* amorphous oxide of Ga and Zn in the atomic ratio 1:1, O atom (bonded to 2 Ga and 1 Zn; 3.80 Å from the defect) at an O vacancy holding two H (charge +2; as one H on metal and a hydroxyl; the missing O was bonded to 2 Ga and 1 Zn; nearest metals Ga at 1.9 Å, Ga at 1.9 Å, Ga at 3.5 Å, Zn at 3.8 Å and Ga at 3.8 Å): LAK on r²SCAN geometries (remark: such values missed their lab check; a learned potential made the glass; includes a lasting rearrangement of the glass) quadrupole coupling C_Q of ¹⁷O 4.83 MHz
* tantalum carbide (TaC) (Fm-3m, cubic), Br_i diffusion, Br_C at rest (C ejected), p(Br2) = 1 bar, infinite dilution, compound formation suppressed: r²SCAN+rVV10 + harmonic transition-state theory on rescaled r²SCAN geometries and vibrations (remark: not checked against measurements; the small cell strains the interstitial, raising its energy; the small cell strains the saddle, raising its energy; a lower path may have been missed) log10 of the permeability in atoms/(m s) (100 °C) -185.2, log10 of the permeability in atoms/(m s) (400 °C) -95.0, log10 of the permeability in atoms/(m s) (800 °C) -53.2